## cubic CsSnBr3 (Pm-3m), +2.4% biaxial strain in the (111) plane
HSE06 hybrid DFT results
computed bandgap: 0.6 eV